First-principles data

crystal  space group  case  method  remark  result
reaction Ir(cyclo[CCHCHCHCH])* → Ir* + cyclo[CCHCHCHCH]* on Si-terminated IrSi(011) (axes b < a < c)  -  -  optB88-vdW//rev-vdW-DF2  the same calculation in rev-vdW-DF2 missed its lab check; the saddle has no imaginary mode on a rigid slab  barrier height from the adsorbed reactant to the transition state 1.45 eV
isolated neutral B–Sr atom pair  -  lowest state found, referenced to the free atoms  scalar-relativistic LDA  not checked against measurements  interaction energy at a separation of 0.9 Å 66.18 eV; interaction energy at a separation of 1 Å 41.71 eV; interaction energy at a separation of 1.1 Å 26.42 eV; interaction energy at a separation of 1.2 Å 16.99 eV; interaction energy at a separation of 1.3 Å 11.15 eV; interaction energy at a separation of 1.4 Å 7.443 eV
ZrO2  Pca21  interstitial Mn  DD-RSH-CAM  this charge state isn't settled  nearest-neighbour distance d_NN of Mn (neighbour: O), charge +5 1.84 Å; nearest-neighbour distance d_NN of Mn (neighbour: O), charge +4 1.84 Å; nearest-neighbour distance d_NN of Mn (neighbour: O), charge +3 1.86 Å; nearest-neighbour distance d_NN of Mn (neighbour: O), charge +2 1.96 Å; nearest-neighbour distance d_NN of Mn (neighbour: O), charge +1 1.98 Å; nearest-neighbour distance d_NN of Mn (neighbour: O), charge 0 1.96 Å
SiO2 on (1-100) 4H-SiC  -  C atom (bonded to 3 Si at 1.79 Å; 0.0 Å from the defect's centre; 1.2 Å into the 4H-SiC from the interface) at a C dangling bond (backed by three Si) (charge -1; 1.2 Å into the 4H-SiC from the interface) in a stack  HSE06 ΔSCF  atoms' shifts narrowly missed their lab check; one small model of the interface  E_B(C 1s, with defect) − E_B(C 1s, same atom without defect) -2.39 eV
triclinic Ge4Se3S  P-1, no. 2  C at the S position (CS), ordered alloy, under the most favorable growth conditions for the defect, Δμ_C = 0 eV and Δμ_S = -0.6 eV relative to the elemental phases  r2SCAN+rVV10 with HSE06 band edges  not checked against measurements  defect formation energy at the valence band maximum (q = 0) 3.54 eV; defect formation energy at the valence band maximum (q = -1) 3.83 eV; defect formation energy at the valence band maximum (q = -2) 4.07 eV; formation energy (E_F = E_g/2) 2.62 eV
gaseous PdCp(NH2)  -  name: amido(cyclopentadienyl)palladium  binary-encounter-Bethe (BEB) theory on Hartree-Fock orbitals with an ωB97M-V threshold  not checked against measurements; Hartree-Fock's electronic state may differ from DFT's  σ_ion (total, electron impact, 50 eV) 17.4 Å²; σ_ion (total, electron impact, 70 eV) 18.6 Å²; σ_ion (total, electron impact, 100 eV) 18.3 Å²; σ_ion (total, electron impact, 200 eV) 14.9 Å²; σ_ion (total, electron impact, 500 eV) 8.92 Å²; σ_ion (total, electron impact, 1000 eV) 5.46 Å²
cubic ruthenium aluminide (RuAl)  Pm-3m, no. 221  Mg diffusion via vacancies, replacing aluminum, with an aluminum-site vacancy as its partner  optB86b-vdW on r2SCAN geometries  the same calculation in r2SCAN missed its lab check; a structure wasn't relaxed in its final electronic state; an upper bound; the vacancy wasn't relaxed in its final electronic state  E_a for diffusion at constant c_v 2.96 eV
step HF* + O* → OH* + F* on the (110) facet of Mo  -  -  rev-vdW-DF2  this method missed its lab check; the top lies below the separated reactants or products  energy barrier measured from the isolated adsorbed reactants -0.02 eV
α-quartz silicon dioxide  P3221, no. 154  H interstitial next to F at the O position (H_i–F_O), charge 0, C1 symmetry, local vibrational mode: the 2nd highest of 4, a bend or wag of H across its bond to Si, in a phonon gap  RPBE at r2SCAN's lattice  its lab check passed, but had no case like this  ν_harm 932 cm^-1
aqueous-phase oxidative attack of H2O2 on the Ge–Ge bond of a GeH(GeH3)2-GeH3 cluster representing germanium  -  one-step oxidation, [etchant] = 1 M, 3 extra explicit H2O  ωB97M-V/SMD//B3LYP-D4  this method missed its lab check  electronic energy ΔE of the prereaction complex referenced to the free reactants -26.4 kJ/mol; electronic energy of the exit-channel complex relative to the separated-reactant asymptote -377.2 kJ/mol
amorphous InGaZnO4 of low density (5.53 g/cm³)  -  In atom (with a share of the trapped electrons; neighbours O at 2.17, 2.20, 2.25, 2.31 and 2.39 Å; nearest metal In at 3.14 Å; 1.89 Å from the defect) at an O vacancy (charge 0; the missing O was bonded to 2 In and 1 Zn; nearest metals In at 1.6 Å, In at 1.9 Å, Zn at 3.4 Å, Zn at 3.4 Å and Zn at 3.5 Å)  HSE06 on r2SCAN geometries  such values missed their lab check, which had only other elements; a learned potential made the glass  indium-115 quadrupolar coupling C_Q -128 MHz; asymmetry parameter η of the electric field gradient tensor 0.69
an interstitial O2 molecule in amorphous In-Ga-Zn oxide (In:Ga:Zn = 1:1:2)  -  charge -1, as a superoxide ion, with O bonded to In at 2.26 Å, and O bonded to Zn at 2.13 Å, Zn at 2.48 Å  r²SCAN  a learned potential made the glass  d_O–O 1.318 Å; harmonic wavenumber of the highest localised defect vibration (host immobilised) 1204 cm^-1; mean q_Bader of that O -0.39 e